transition-state theory on HSE06-D3(BJ)//r²SCAN+rVV10 gives the reaction GeCl4(g) + H* → GeCl3* + HCl(g) (exchange with a surface group; the two bonds swap partners) at a surface Si atom on Si(110) covered with adsorbed hydrogen (1.25 nm² cell) (remark: not checked against measurements) a log10 of the rate of crossing the barrier in s⁻¹ (from the gas at 1 Torr, per free site, 400 °C) of -12.2, a log10 of the rate of crossing the barrier in s⁻¹ (from the gas at 1 Torr, per free site, 600 °C) of -8.7, a log10 of the rate of crossing the barrier in s⁻¹ (from the gas at 1 Torr, per free site, 800 °C) of -6.5, a log10 of the rate of crossing the barrier in s⁻¹ (from the gas at 1 Torr, per free site, 1000 °C) of -5.0, a log10 of the rate constant of crossing the barrier in s⁻¹ (from the adsorbed state, 400 °C) of -4.1 and a log10 of the rate constant of crossing the barrier in s⁻¹ (from the adsorbed state, 600 °C) of -0.1.